When lithium metaniobate (R3c) (LiNbO3 structure, under uniaxial compressive stress along [10-10]) is calculated with r²SCAN (remark: past the peak, where the crystal may have given way; past the first instability in r2SCAN), the distance between the Li-O neighbours that the load stretches most (at 22.5% compressive strain) is 2.449 Å.